DFT results

reaction 1/2 [ScCl3]2(g) + 5/4 SiH3Cl(g) → ScSi(s) + 1/4 SiHCl3(g) + 7/2 HCl(g) | RPBE//rev-vdW-DF2 (remark: this method missed its lab check, putting depositions too far uphill) | ZPE-uncorrected reaction energy (electronic energies only): 3.88 eV | Δ_rG at 200 °C, p_i = 1 bar for every gas: 2.78 eV | Δ_rG at 300 °C, p_i = 1 bar for every gas: 2.56 eV | Δ_rG at 400 °C, p_i = 1 bar for every gas: 2.34 eV
reaction Ni(iPr-amd)2(g) + AlI3(g) + 1/2 H2(g) → NiAl(s) + 2 CH3CH(CH3)NC(CH3)NC(CH3)CH3(g) + 3 HI(g), iPr-amd: N,N'-diisopropylacetamidinate | r2SCAN+rVV10//rev-vdW-DF2 (remark: this method missed its lab check, putting depositions too far uphill) | ZPE-uncorrected reaction energy (electronic energies only): 2.55 eV | Δ_rG at 200 °C, p_i = 1 bar for every gas: 0.14 eV | Δ_rG at 300 °C, p_i = 1 bar for every gas: -0.29 eV | Δ_rG at 400 °C, p_i = 1 bar for every gas: -0.70 eV
reaction MoO2(acac)2(g) + 6 SiH4(g) → Mo(s) + 10/3 CH3CCH(g) + 6 SiO(g) + 37/3 H2(g), acac: acetylacetonate | optB88-vdW//rev-vdW-DF2 (remark: this method missed its lab check, putting depositions too far uphill) | ZPE-uncorrected reaction energy (electronic energies only): 13.63 eV | Δ_rG at 200 °C, p_i = 1 bar for every gas: 2.86 eV | Δ_rG at 300 °C, p_i = 1 bar for every gas: 0.84 eV | Δ_rG at 400 °C, p_i = 1 bar for every gas: -1.18 eV
reaction W(CH3)6(g) + 3 chd(g) → W(s) + 3 C6H6(g) + 6 CH4(g), chd: 1,3-cyclohexadiene | r2SCAN+rVV10//rev-vdW-DF2 (remark: this method missed its lab check, putting depositions too far uphill) | ZPE-uncorrected reaction energy (electronic energies only): -7.89 eV | Δ_rG at 200 °C, p_i = 1 bar for every gas: -10.93 eV | Δ_rG at 300 °C, p_i = 1 bar for every gas: -11.53 eV | Δ_rG at 400 °C, p_i = 1 bar for every gas: -12.12 eV